Computed values

At the PET-OMAD-S (machine-learned potential) level, AlAsGaSb (P3m1) shows a formation energy of -0.23 eV per atom.
According to PBE, Al$_{2}$GaInO$_{6}$ (R3) has a formation energy of -2.28 eV per atom.
At the MACE-MPA-0 (machine-learned potential) level, B3N2P (Cm) (remark: doubtful) shows a formation energy of -0.58 eV per atom.
According to r2SCAN, cobalt distannide (I4/mcm) has a formation energy of 0.11 eV per atom.
At the PBEsol level, zinc-blende AlAs (F-43m) shows a formation energy of -0.44 eV per atom. In experiments on it, the formation enthalpy is -116.3 kJ/mol (298.15 K).
At the PBEsol level, Cd8S4Se3Te (Pm) (remark: doubtful: it includes the strain energy of another functional's geometry) shows a formation energy of -0.55 eV per atom.
According to PBEsol, Co$_{2}$Fe$_{5}$ (C2/m) has a formation energy of 0.00 eV per atom.
According to PET-OMAD-S (machine-learned potential), Mo$_{2}$N$_{5}$Ti$_{2}$Zr (C2/m) has a formation energy of -1.31 eV per atom.
According to PBE, Ge$_{3}$N$_{8}$SiZn$_{4}$ (P1) has a formation energy of -0.23 eV per atom.
At the PET-MAD-S 1.6 (machine-learned potential) level, AlN$_{3}$Sc$_{2}$ (C2/m) shows a formation energy of -1.86 eV per atom.
According to PET-OMat-S (machine-learned potential), zirconium digermanide (Cmcm) has a formation energy of -0.61 eV per atom.
At the PBEsol+D3(BJ) level, In$_{4}$MgS$_{8}$Zn (F$\bar{4}$3m) shows a formation energy of -0.87 eV per atom.
According to LDA, F$_{6}$InRb$_{2}$Sc (Fm$\bar{3}$m) (remark: doubtful: it includes the strain energy of another functional's geometry) has a formation energy of -3.20 eV per atom.
At the PBEsol level, Al$_{5}$As$_{4}$P (R3m) shows a formation energy of -0.46 eV per atom.
According to PBE, Sc3InN4 (R-3m) (remark: doubtful: it includes the strain energy of another functional's geometry) has a formation energy of -1.55 eV per atom.
According to LDA, Al$_{2}$AsGa$_{3}$Sb$_{4}$ (Imm2) (remark: doubtful: it includes the strain energy of another functional's geometry) has a formation energy of -0.15 eV per atom.
At the PET-MAD-S 1.6+D3(BJ) (machine-learned potential) level, a freestanding sheet of In$_{2}$SSe (P6$_{3}$mc) (1 layer) shows a formation energy of -0.65 eV per atom.
At the vdW-DF-cx level, monoclinic zirconium dioxide (remark: doubtful: it includes the strain energy of another functional's geometry) shows a formation energy of -3.68 eV per atom. Experimentally, ZrO2 (P21/c) has a formation enthalpy of -261.5 kcal/mol (monoclinic, 298 K).
At the PBEsol level, Ge$_{3}$Si (Cm) shows a formation energy of 0.08 eV per atom.
At the PBE level, chalcopyrite magnesium silicon phosphide (I$\bar{4}$2d) shows a formation energy of -0.44 eV per atom.
At the r²SCAN+SOC level, a sheet of TiPtSe2Te2 (P3m1) (1 layer) (remark: doubtful: it includes the strain energy of another functional's geometry) shows a formation energy of -0.68 eV per atom.
At the MACE-MPA-0 (machine-learned potential) level, Li4GeO4 (Cmcm) shows a formation energy of -2.11 eV per atom.
According to PBE, C$_{3}$Ta$_{2}$V (I4/mmm) (remark: doubtful: it includes the strain energy of another functional's geometry) has a formation energy of -0.57 eV per atom.
At the PBE level, ScGaBi2O6 (R3) shows a formation energy of -1.93 eV per atom.